At the r2SCAN+D4 level, O substituting for N in NaBa4B3N6 (Im-3m) (1 in 12) shows a substitution energy of -1.35 eV.

At the GAM level, tantalum incorporated on the niobium sublattice in NbSi4C5 (P3m1) (substituted fraction x = 1/7) (remark: doubtful: it includes the strain energy of another functional's geometry) shows a substitution energy of -0.05 eV.

According to vdW-DF3-opt2, Cu substituting for Zn in Ag2ZnSnTe4 (I-42m) (1 in 4) (remark: doubtful: it includes the strain energy of another functional's geometry) has a substitution energy of 0.70 eV.

According to MS-B86bl, hafnium incorporated on the zirconium sublattice in ScZrRh2 (Fm-3m) (substituted fraction x = 1/8) (remark: doubtful: it includes the strain energy of another functional's geometry) has a substitution energy of -0.19 eV.

At the r2SCAN level, fluorine incorporated on the oxygen sublattice (next to 1 Mg, 2 Sn and 1 Zn) in MgZn3Sn2O8 (C2/m) (substituted fraction x = 1/16) shows a substitution energy of 0.84 eV.

According to HSE06, Zn substituting for Al (4-fold site) in CaPtAl4 (P21/m) (1 in 16) (remark: doubtful: it includes the strain energy of another functional's geometry) has a substitution energy of 0.65 eV.

At the optPBE-vdW level, cadmium incorporated on the iron sublattice in epsilon-FeSi (substituted fraction x = 1/32) shows a substitution energy of 3.63 eV.

At the PBEsol level, sulfur incorporated on the boron sublattice in TbIr3B2 (P6/mmm) (substituted fraction x = 1/12) shows a substitution energy of 1.21 eV.

According to PET-OMAD-S (machine-learned potential), silicon incorporated on the gallium sublattice (5-fold site) in La2ZnGa3Al4 (P-4m2) (substituted fraction x = 1/12) has a substitution energy of 0.09 eV.

According to TM, chlorine incorporated on the oxygen sublattice (next to 2 Ir) in Y2Ir2O7 (Fd-3m) (substituted fraction x = 1/28) (remark: doubtful: it includes the strain energy of another functional's geometry) has a substitution energy of 2.55 eV.

According to r2SCAN+SOC, bismuth incorporated on the tin sublattice in ScPt9Sn2 (P4/mmm) (substituted fraction x = 1/4) (remark: doubtful: it includes the strain energy of another functional's geometry) has a substitution energy of 1.91 eV.

At the r2SCAN level, fluorine incorporated on the carbon sublattice (next to 3 Al and 3 Zr) in Al4Zr2C5 (R-3m) (substituted fraction x = 1/20) shows a substitution energy of -2.83 eV.